Computed values

- Ti2SiGe (space group Pmn21), (100) surface, 3.7 Å film: DFT (LDA) density of states N(E) averaged over approximately E<sub>F</sub> ± 0.2 eV 0.985 states/eV per atom